Simulation summary

crystal & space group & case & functional & remark & result & lab value \\
\hline
KOs$_{2}$O$_{6}$ (001) surface & P-1 & - & r2SCAN+rVV10 & - & γ$_{surf}$ 0.70 J m-2 & - \\
Nb3Be2B4 & C2/m & (112) surface & r2SCAN & - & γ$_{surf}$ 2.92 J m-2 & - \\
Hf2GeAs3 & P-4m2 & - & r2SCAN & - & incompressibility 121 GPa & - \\
In$_{2}$(TeO$_{3}$)$_{3}$ & Pnma & - & r2SCAN & - & enthalpy of formation -1.39 eV/atom & - \\
OsSbS & P2$_{1}$/c & - & HSE06 & - & theoretical E$_{gap}$ 1.91 eV & band gap = 1.2 eV (thermal gap, from data above 700 K, resistivity vs temperature) \\
K2BrCl & R-3m & - & r2SCAN+rVV10 & - & shear modulus μ 10 GPa; Young's modulus 26 GPa & - \\
wurtz-stannite Cu$_{2}$CdSiS$_{4}$ & - & - & r2SCAN & no self-trapped carrier was found & self-trapping energy for holes 0.00 eV & - \\
CeThCN & R3m & - & r2SCAN & - & incompressibility 121 GPa & - \\
beta-BiFeO3 & Pnma & (120) surface & r2SCAN+U & - & ionization potential 5.67 eV & - \\
Cr$_{3}$MnAl$_{2}$ & P4mm & treated as non-magnetic & r2SCAN & - & mean atomic volume 12.1 Å³ per atom & - \\
Sc$_{3}$Sb$_{2}$S (10-12) surface & P-3m1 & - & r2SCAN & - & γ$_{surf}$ 0.52 J m-2 & - \\
AgCu$_{2}$SbS$_{4}$ & I-42m & - & r2SCAN & - & crystallographic density D$_{x}$ 4.84 g/cm³; energy above the lowest-energy combination of other phases 19 meV/atom; E$_{coh}$ 3.38 eV/atom & - \\